Simulation summary

PET-OMat-S (machine-learned potential) run on Cu2CdGeSeTe3 (Cm) finished: minimum optical phonon frequency ω_min at the Γ point (imaginary modes negative) = 39.32 cm⁻¹
r²SCAN+rVV10 run on LaNiCu2 (R3m) finished: cell volume per atom = 17.7 Å^3/atom